HSE06 ΔSCF on r2SCAN+rVV10 geometries predicts that a Ge atom (bonded to 4 Cl, and to 2 O of the surface) of intact adsorbed GeCl4 on hydroxylated m-HfO2(-111) with terminal and bridging OH coverages of 2.3 and 2.3 nm⁻² (coverage 0.76 × 10¹⁴ cm⁻²) (remark: not checked against measurements; a 3p hole stands in for the 3d one; at best metastable, as a reacted form is lower) has a core-level Ge 3d5/2 binding-energy shift (relative to Ge bonded to 4 Cl in gaseous GeCl4) of -2.50 eV.